DFT results

We ran r²SCAN on SrTh3Si8 (P6/mmm) and found that its bulk modulus is 96 GPa.
We ran r²SCAN on ZnBeSiO4 (R-3, No. 148) and found that its bulk modulus is 154 GPa.
We ran r²SCAN on VMn7Co4Zn2Ga2 (P-42m) and found that its bulk modulus is 113 GPa.
We ran r²SCAN on Mn8InSn3S16 (Pmmm, No. 47) and found that its bulk modulus is 62 GPa.
When ZnGe2F6 (P-3) is calculated with r²SCAN, the bulk modulus is 8 GPa.
We ran r²SCAN on Al4GeAs3 (P-43m, No. 215) and found that its bulk modulus is 70 GPa.
When NiCoO2 (P21/m, No. 11) is calculated with r²SCAN, the bulk modulus is 197 GPa.
We ran r²SCAN on TiTc3 (Fm-3m) and found that its bulk modulus is 269 GPa.
When Li2YZr2N4 (R-3m, No. 166) is calculated with PBEsol, the bulk modulus is 169 GPa.
When InGa3Sb4 (I-42m, No. 121) is calculated with r²SCAN, the bulk modulus is 51 GPa.
We ran r²SCAN on ScTi3B6 (Amm2, No. 38) and found that its bulk modulus is 221 GPa.
We ran r²SCAN on Sc3Ni2Os4 (I41/amd, No. 141) and found that its bulk modulus is 211 GPa.
We ran r²SCAN on MgZnIn4Ge2P8 (P-42m, No. 111) and found that its bulk modulus is 72 GPa.
We ran r²SCAN on Sr3Ti2Si(BO3)6 (P-1) and found that its bulk modulus is 126 GPa.